Calculated properties

Compound  Symmetry  Case  Theory  Remark  Result  measured
magnesium oxide  P42/mnm  -2% [001] uniaxial strain  GGA-PBE  -  hole effective mass (harmonic mean over directions) 2.080 m0; strain energy Es 2.179 meV per atom; uniaxial stress σ (positive in tension) -2.721 GPa  -
CaTi2GeO6  Fm-3m  under 9 GPa  optB88-vdW  doubtful  hole effective mass (harmonic mean over directions) 1.256 m0  -
Sn6SiO8  P63mc  biaxially strained by -2.4% in the (0001) plane  mBJ  doubtful  hole effective mass (harmonic mean over directions) 1.195 m0  -
YSi2NbO8  I-4  -  GGA-PBEsol  -  hole effective mass (harmonic mean over directions) 1.501 m0  -
MgZnAl4O8  F-43m  -  GGA-PBEsol  doubtful  hole effective mass (harmonic mean over directions) 1.081 m0  -
Li2TaVO6  P4/m  -  BLYP+U  doubtful  hole effective mass (harmonic mean over directions) 1.934 m0  -
InGa3Al2P6  Pm  -  WC  -  hole effective mass (harmonic mean over directions) 0.392 m0  -
potassium hexachlorostannate  P21/c  biaxially strained by +0.8% in the (010) plane  GGA-PBEsol  doubtful  hole effective mass (harmonic mean over directions) 2.815 m0  -
ordered Hf0.5Ti0.5O2  I-4m2  biaxially strained by +1.5% in the (110) plane  GGA-PBE  doubtful  hole effective mass (harmonic mean over directions) 3.012 m0  -
YInN2  I41/amd  -  LAK  -  hole effective mass (harmonic mean over directions) 0.658 m0  -
AlBN2  Pmm2  under 4.5 GPa  rVV10  -  hole effective mass (harmonic mean over directions) 1.293 m0  -
Y2ZnZrO6  P21/c  -  GGA-PBE  doubtful  hole effective mass (harmonic mean over directions) 1.218 m0  -
SnPbO2  Cm  -  r²SCAN  -  hole effective mass (harmonic mean over directions) 1.480 m0  -
InGa3AlP5  R3m  -  LAK  -  hole effective mass (harmonic mean over directions) 0.368 m0  -
KNbS3  R3m  -  GGA-PBE  doubtful: the gap is so narrow that the bands may be inverted  hole effective mass (harmonic mean over directions) 0.647 m0  -
ScAlNb2O8  C222  biaxially strained by +1.2% in the (010) plane  GGA-PBEsol  doubtful  hole effective mass (harmonic mean over directions) 3.320 m0  -
SiO2  P6222  at 4 GPa  GGA-PBEsol  doubtful  hole effective mass (harmonic mean over directions) 2.965 m0  -
titanium dioxide-B  -  biaxially strained by +0.75% in the (100) plane  GGA-PBEsol  -  hole effective mass (harmonic mean over directions) 3.382 m0; strain energy Es 1.126 meV per atom; direction-averaged in-plane stress σip (positive for tension) 2.173 GPa  unstrained TiO2 (anatase, I41/amd): hole mass 0.8 m_e (298 K)
lanthanum yttrium oxide  C2/m  -3% equibiaxial strain in (001), other strain components zero  PW91  -  hole effective mass (harmonic mean over directions) 1.931 m0  -
Ba3W2O9  R-3c  under +2.25% shear between [1-100] and [0001]  GGA-PBEsol  -  hole effective mass (harmonic mean over directions) 3.323 m0  -
Pb2ZrHfO6  I4mm  on the lattice of Pb2ZrTiO6  GGA-PBEsol  -  hole effective mass (harmonic mean over directions) 0.488 m0  -
ZnZrI6  R3  under +1.5% shear between [11-20] and [1-100]  PBE+D3(BJ)  -  hole effective mass (harmonic mean over directions) 0.778 m0; strain energy Es 0.240 meV per atom; stress in shear 0.129 GPa  -
cubic sodium hexafluoroarsenate  Fm-3m  lattice fixed to that of NaPF6  AM05  doubtful  hole effective mass (harmonic mean over directions) 4.410 m0  -
Cd3ZnS3Se  Pm  -  DFT-LDA  -  hole effective mass (harmonic mean over directions) 0.331 m0  -